| crystal | system | method | remark | minimum He ion energy needed to transfer the threshold recoil energy [eV] | minimum Ne ion energy needed to transfer the threshold recoil energy [eV] | minimum Ar ion energy needed to transfer the threshold recoil energy [eV] | minimum Kr ion energy needed to transfer the threshold recoil energy [eV] | minimum Xe ion energy needed to transfer the threshold recoil energy [eV] | electron beam energy at the knock-on threshold [keV] |
|---|---|---|---|---|---|---|---|---|---|
| rearranged form of amorphous SiO2 with F | recoil ejection of O from the surface, kick along the outward normal to the O atom, which has 2 O-Si bonds to the surface and lies 0.80 Å below the highest atom, 1.45 nm² cell at 0 K | r2SCAN molecular dynamics | not checked against measurements; a learned potential made the glass; from the kinematics of one elastic head-on hit from behind, so not a sputtering threshold | 17.0 | 11.0 | 13.3 | 20.2 | 28.1 | 74.1 |
| fluorinated monoclinic HfO2(001), with 7.6 bridging F per nm² | recoil ejection of Hf from the surface, kick along the outward normal to the Hf atom, which has 4 Hf-O and 2 Hf-F bonds to the surface and lies 1.13 Å below the highest atom, 1.06 nm² cell at 0 K | r2SCAN molecular dynamics | not checked against measurements; may be off, as the trajectory didn't conserve energy well; it probably has to squeeze past another atom; from the kinematics of one elastic head-on hit from behind, so not a sputtering threshold | 197 | 46.3 | 28.3 | 19.4 | 17.3 | 780 |
| initially bare TiN(100), then modified (added F: 2.8 per nm²) | recoil ejection of F from the surface, kick along the outward normal to the F atom, which has 1 F-Ti bond to the surface and is outermost, 0.71 nm² cell at 0 K | r2SCAN molecular dynamics | not checked against measurements; the fragment may still share charge with the slab where its flight was stopped; from the kinematics of one elastic head-on hit from behind, so not a sputtering threshold | 10.8 | 6.21 | 7.10 | 10.3 | 14.0 | 51.2 |
| bare wurtzite ZnO(10-10) | recoil ejection of O from the surface, kick along the outward normal to the O atom, which has 3 O-Zn bonds to the surface and is outermost, 1.34 nm² cell at 0 K | r2SCAN molecular dynamics | not checked against measurements; from the kinematics of one elastic head-on hit from behind, so not a sputtering threshold | 10.8 | 6.98 | 8.43 | 12.8 | 17.8 | 48.0 |
| F-modified (100) Si (2×1 reconstruction, starting termination of one H per dimer atom, 0.8 F-for-H substitutions per nm²) | recoil ejection of F from the surface, kick along the outward normal to the F atom, which has 1 F-Si bond to the surface and is outermost, 1.18 nm² cell at 0 K | r2SCAN molecular dynamics | this method missed its lab check on differences between elements' cohesive energies; from the kinematics of one elastic head-on hit from behind, so not a sputtering threshold | 11.5 | 6.64 | 7.60 | 11.0 | 15.0 | 54.6 |
| clean W(110) surface after addition of 4.7 Cl/nm² | recoil ejection of Cl from the surface, kick along the outward normal to the Cl atom, which has 3 Cl-W bonds to the surface and is outermost, 0.85 nm² cell at 0 K | r2SCAN molecular dynamics | this method missed its lab check on differences between elements' cohesive energies; from the kinematics of one elastic head-on hit from behind, so not a sputtering threshold | 11.9 | 4.68 | 4.34 | 5.18 | 6.46 | 65.7 |
| Ru(0001), with a full layer of H in fcc hollows | recoil ejection of H from the surface, kick along the outward normal to the H atom, which has 3 H-Ru bonds to the surface and is outermost, 1.01 nm² cell at 0 K | r2SCAN molecular dynamics | this method missed its lab check on differences between elements' cohesive energies; from the kinematics of one elastic head-on hit from behind, so not a sputtering threshold | 4.52 | 16.0 | 30.3 | 61.9 | 96.1 | 1.34 |
| β-Si3N4(0001) with 6.0 NH2 and 6.0 NH per nm², then modified (added HCl: 0.7 per nm²) | recoil ejection of Cl from the surface, kick along the outward normal to the Cl atom, which has no covalent bonds to the surface and is outermost, 1.50 nm² cell at 0 K | r2SCAN molecular dynamics | not checked against measurements; it's an ion on the surface but leaves neutral, so this includes moving an electron; from the kinematics of one elastic head-on hit from behind, so not a sputtering threshold | 15.5 | 6.13 | 5.69 | 6.79 | 8.47 | 84.6 |
| Ge(100)-(2×1) with Cl-saturated dimers (1 Cl on each dimer Ge) | recoil ejection of Cl from the surface, kick along the outward normal to the Cl atom, which has 1 Cl-Ge bond to the surface and is outermost, 1.28 nm² cell at 0 K | r2SCAN molecular dynamics | this method missed its lab check on differences between elements' cohesive energies; from the kinematics of one elastic head-on hit from behind, so not a sputtering threshold | 10.9 | 4.30 | 3.99 | 4.76 | 5.94 | 60.7 |